{"formula": "polar Pca2₁ phase of ZrO2 with 6.25 cat.% Ca and compensating vacancies on 3.12% of O sites", "case": "(001) layer under equibiaxial strain of +2%, one Zr30Ca2O62 special quasi-random cell, domain-wall-free switching through Pbcm with oxygen displaced across the cation layers", "xc": "r²SCAN", "remark": "the same calculation in r2SCAN+rVV10 missed its lab check; the polar phase is strongly distorted; real films switch at far lower fields", "intrinsic coercive field for forward switching, from the steepest slope of the energy path [MV/cm]": 16.2, "intrinsic switching field from the maximum slope of the energy path, backward [MV/cm]": 17.8}
{"formula": "P on Si's site with added H near the interface of nitrided SiO2 on the polar faces of 4H-SiC", "case": "5.8 Å into the 4H-SiC from interface 1, the Si face, (0001), of 4H-SiC against nitrided SiO2", "xc": "r²SCAN", "remark": "one site in one model; not checked against measurements", "passivation energy E_pass vs. H2 molecules at EF = Ev + Eg/2 of 4H-SiC (exothermic if negative) [eV]": 2.03}
{"formula": "distorted cubic TaN(100) without adsorbates", "case": "surface Ta atom (bonded to 5 N, and to O of the adsorbate; 0.6 Å below the adsorbate-free surface's top heavy atom) beside intact adsorbed SiMe3(OMe), adsorbate coverage of 0.65 per nm²", "xc": "RPBE ΔSCF on r2SCAN+rVV10 geometries", "remark": "its lab check passed, but had no case like this; the thin slab distorts; the surface is metastable, as it has a lower form; the slab is probably too thin, so it may be 0.4 eV off; at best metastable, as a reacted form is lower", "ΔBE(Ta 4f7/2) vs. the substrate peak [eV]": 0.00}
{"formula": "gaseous Ge(NHMe)4", "case": "name: tetrakis(methylamino)germane", "xc": "binary-encounter-Bethe (BEB) theory on G0W0 levels//ωB97X-D3(BJ)", "remark": "not checked against measurements", "total EI cross section (10 eV) [Å²]": 0.573, "total EI cross section (12 eV) [Å²]": 1.75, "total EI cross section (15 eV) [Å²]": 4.27, "total EI cross section (20 eV) [Å²]": 10.1, "total EI cross section (30 eV) [Å²]": 18.5, "total EI cross section (50 eV) [Å²]": 25.3}
{"formula": "Si-doped wurtzite ZnO with Si on 2.08% of cation sites and charge-compensating vacancies on 2.08% of cation sites", "case": "σ = 0, Zn46SiO48 SQS (one configuration), lowest path found for P reversal of 48 f.u., no constraint on the path", "xc": "r2SCAN+rVV10", "remark": "not checked against measurements", "ferroelectric switching energy barrier [meV per formula unit]": 59.2}
{"formula": "reaction Ni(CH2CHCH2)(Cp)* → Ni(CH2CCH2)(Cp)* + H* on Si-terminated NiSi2(111) precovered with 15.6 Ni per nm²", "case": "lateral cell area: 1.15 nm²", "xc": "RPBE//rev-vdW-DF2", "activation energy (Ea) relative to the adsorbed reactant state [eV]": 1.17, "energy of the activated complex relative to the reactant in the gas phase [eV]": 0.82}
{"formula": "aqueous redox couple [MoO3F(H2O)2]⁻/[MoOF(OH)3(H2O)]⁻, written as [MoO3F(H2O)2]⁻ + H⁺ + e⁻ ⇌ [MoOF(OH)3(H2O)]⁻", "xc": "PBE0-D3(BJ)/SMD//B3LYP-D4 with 12 explicit outer waters", "remark": "the method's mean absolute error on like measurements is 0.19 V", "standard reduction potential E° versus the standard hydrogen electrode [V]": 0.08}
{"formula": "Co(CH2CHCH2)(CO)2(a) → Co(CO)2(a) + CH2CHCH2(a), CoSi2(110), Co/Si termination", "xc": "optB88-vdW//rev-vdW-DF2", "remark": "the same calculation in rev-vdW-DF2 missed its lab check; the barrier may be too low, as DFT didn't follow the whole path", "activation energy (Ea) relative to the adsorbed reactant state [eV]": 0.62}